Simulation summary

- Hf2NbAl (space group P4/mmm): HSE06 DOS near E_F (about ±0.4 eV) 0.824 states/eV per atom
- Ir5Co (space group P2/m): WC DOS near E_F (about ±0.4 eV) 1.175 states/eV per atom
- CuIn2 (space group I4_1/acd), neutral copper monovacancy, 24-atom cell: r²SCAN DOS near E_F (about ±0.4 eV) 0.313 states/eV per atom
- Ni3InSnS2 (space group R-3m), germanium dopant on an indium site, 1 in 4: r2SCAN+SOC DOS near E_F (about ±0.4 eV) 0.468 states/eV per atom
- MgPd7Te2 (space group Fmmm), iodine dopant on a tellurium site, 1 in 6: r²SCAN DOS near E_F (about ±0.4 eV) 0.464 states/eV per atom
- La3YIn4 (space group P4/mmm), neutral Y vacancy, 32-atom cell: PBEsol DOS near E_F (about ±0.4 eV) 0.849 states/eV per atom
- Pd12AgSn3 (space group P4/mmm), indium dopant on a tin site (site 1 of 2), 1 in 6: r2SCAN+SOC DOS near E_F (about ±0.4 eV) 0.674 states/eV per atom
- Pd6SnTe2 (space group Cm), titanium dopant on a tin site, 1 in 4: r²SCAN DOS near E_F (about ±0.4 eV) 0.435 states/eV per atom
- Ti2RhN (space group R-3m), phosphorus dopant on a nitrogen site, 1 in 7: PBEsol DOS near E_F (about ±0.4 eV) 0.702 states/eV per atom
- RhNi3Si2 (space group Pmc2_1): PBEsol DOS near E_F (about ±0.4 eV) 0.321 states/eV per atom
- Ca5Pd4Au (space group P4/mmm), neutral calcium monovacancy (site 2 of 3), 40-atom cell: PBEsol DOS near E_F (about ±0.4 eV) 0.378 states/eV per atom
- Fe2TlS2 (space group I4/mmm), neutral sulfur antisite on the thallium site, 25-atom cell: r2SCAN+SOC DOS near E_F (about ±0.4 eV) 0.405 states/eV per atom
- ScRu4Sn3 (space group I4/mmm), aluminum dopant on a tin site (site 2 of 2), 1 in 12: r²SCAN DOS near E_F (about ±0.4 eV) 0.325 states/eV per atom
- PdAl2 (space group Fm-3m), molybdenum dopant on an aluminum site, 1 in 32: r²SCAN DOS near E_F (about ±0.4 eV) 0.384 states/eV per atom
- YCoGe (space group P4/nmm), neutral germanium monovacancy, 24-atom cell: HISS DOS near E_F (about ±0.4 eV) 0.367 states/eV per atom
- Hf2Ge (space group I4/mcm), niobium dopant on a hafnium site, 1 in 16: PBEsol DOS near E_F (about ±0.4 eV) 0.432 states/eV per atom
- BaMg7Al5 (space group Cm), neutral magnesium monovacancy (next to 6 Al, 1 Ba and 7 Mg), 26-atom cell: MS0 DOS near E_F (about ±0.4 eV) 0.408 states/eV per atom
- CeSeH (space group P6_3/mmc), iodine dopant on a selenium site, 1 in 8: PBEsol DOS near E_F (about ±0.4 eV) 2.213 states/eV per atom, spin polarization P close to the Fermi level 79.14 %, net spin magnetization integrated over the cell 8.686 μ_B, largest single-site spin moment (m_max) 0.861 μ_B
- Y2FeC2 (space group C2/m), neutral yttrium monovacancy (5-fold site), 30-atom cell: HSE12 DOS near E_F (about ±0.4 eV) 0.186 states/eV per atom, spin polarization P close to the Fermi level 17.37 %, net spin magnetization integrated over the cell 12.99 μ_B, largest single-site spin moment (m_max) 2.667 μ_B
- Sc2RuAgC (space group P4/mmm), Au substituting for Ru, 1 in 6: PBEsol DOS near E_F (about ±0.4 eV) 0.485 states/eV per atom
- Ag9In2Bi (space group P4/mmm), neutral C interstitial, 24-atom cell: r²SCAN DOS near E_F (about ±0.4 eV) 0.270 states/eV per atom
- Sc6Sn2N (space group Fm-3m), neutral native tin interstitial, 36-atom cell: r²SCAN DOS near E_F (about ±0.4 eV) 0.970 states/eV per atom
- Au3InGaSb (space group P2_1/m): PBEsol DOS near E_F (about ±0.4 eV) 0.385 states/eV per atom
- YNbN2 (space group P6_3/mmc): HSEsol (remark: doubtful: the average over energy may be far from the value at the Fermi level itself, and can even change the other way) DOS near E_F (about ±0.4 eV) 0.009 states/eV per atom